compound	space group	method	real part of the dielectric constant at a wavelength of 633 nm	imaginary part of the dielectric function at 633 nm
zirconium aluminum antimonide ZrAlSb2	Amm2, no. 38	r2SCAN meta-GGA	12	18